Calculated properties

According to transition-state theory on optB88-vdW//r²SCAN+rVV10, (ethylcyclopentadienyl)(pyrrolyl)ruthenium adsorbed on a full inhibitor layer of aniline (bound by aniline → C6H6N* + ½ H2; 4.5 per nm²), less one molecule per cell, on bare TiN(100) (1.78 nm² cell, gas at 10 Pa) (remark: not checked against measurements; with estimated vibrations) has a log10(θ) at adsorption-desorption equilibrium for the intact molecule, 250 °C, reactions ignored of -7.5.
According to transition-state theory on rev-vdW-DF2//r²SCAN+rVV10, the reaction O-H* + HfCl4 → O-HfCl3* + HCl at a full inhibitor layer of phenol (bound by phenol + OH* → C6H5O* + H2O; 4.1 per nm²), less one molecule per cell, on amorphous SiO2 with 4.1 OH/nm² (surface cell area 1.45 nm², p = 10 Pa) (remark: not checked against measurements; one patch of a glass that a learned potential made; the slab has a lower form; with estimated vibrations) has a log10 of the net turnover frequency in s⁻¹ at 150 °C, neglecting competing reactions of -11.3, a log10 of the net turnover frequency in s⁻¹ at 250 °C, neglecting competing reactions of -9.4 and a log10 of the net turnover frequency in s⁻¹ at 350 °C, neglecting competing reactions of -8.0.
According to transition-state theory on HSE06-D3(BJ)//r²SCAN+rVV10, HfCl4 adsorbed on a full inhibitor layer of aniline (bound by aniline → C6H6N* + H*; 1.7 per nm²) on bare a-HfO2 (1.19 nm² periodic slab model) (remark: not checked against measurements; one patch of a glass that a learned potential made; with estimated vibrations) has an Arrhenius activation energy for molecular desorption (250 °C) of 2.54 eV, a lg(k_des/s⁻¹), molecular desorption, T = 150 °C of -13.2, a lg(k_des/s⁻¹), molecular desorption, T = 250 °C of -7.4 and a lg(k_des/s⁻¹), molecular desorption, T = 350 °C of -3.5.
At the transition-state theory on rev-vdW-DF2//r²SCAN+rVV10 level, the reaction Hf(NMe2)4 → C8H23HfN4* + H* (by C-H scission; Hf(NMe2)4 = tetrakis(dimethylamido)hafnium) at a full inhibitor layer of aniline (bound by aniline → C6H6N* + ½ H2; 3.7 per nm²), less one molecule per cell, on bare (110) face of copper (surface cell area 1.08 nm², p = 10 Pa) (remark: not checked against measurements; with estimated vibrations) shows an Arrhenius activation energy E_a with the adsorbed state as initial state, T = 250 °C of 0.59 eV, a lg(k/s⁻¹) for the reaction starting from the adsorbed state, 250 °C of 7.4, a log10(k_rev/s⁻¹) at 250 °C of 12.4 and a log10 of the fraction of impinging molecules that react at 250 °C of -5.2.
At the optB88-vdW//r²SCAN+rVV10 level, hydridodimethylaluminium adsorbed on bare (0001) face of ruthenium (1.01 nm² periodic slab model) (remark: not checked against measurements) shows a molecular ΔE_ads (negative for binding) of -2.35 eV.
According to transition-state theory on optB88-vdW//r²SCAN+rVV10, the reaction HfCp(OMe)3 → Hf(C5H5)(OMe)2* + OMe* (HfCp(OMe)3 = (cyclopentadienyl)trimethoxohafnium) at a full inhibitor layer of aniline (bound by aniline → C6H6N* + ½ H2; 2.7 per nm²) on bare (110) face of tungsten (surface cell area 1.48 nm², p = 10 Pa) (remark: not checked against measurements; from a constrained structure, not a true saddle; the final products' energy is unknown; with estimated vibrations) has a log10 of the net turnover frequency in s⁻¹ at 150 °C, neglecting competing reactions of -31.5, a log10 of the net turnover frequency in s⁻¹ at 250 °C, neglecting competing reactions of -26.7 and a log10 of the net turnover frequency in s⁻¹ at 350 °C, neglecting competing reactions of -23.4.